We ran DFT-PBEsol on trigonal BaSi2 [P-3m1] (-0.8% uniaxial strain along [11-20]) and found that its electron-phonon interaction constant lambda is 0.412 and its electron mean free path λ (300 K) is 8.005 nm.
When LaSiAl3 [I4mm] (in the LaGaAl3 lattice) is calculated with DFT-PBEsol, the (ρλ)_c is 11.70 10⁻¹⁶ Ω m².
When CrAu5 [Cmmm] (on the lattice of WAu5) is calculated with AM05, the magnetic moment per atom is 0.69 μB/atom.
We ran DFT (r2SCAN) on ordered Sn3.5Si2.5C [R3m] and found that its V/N is 23.3 Å3/atom.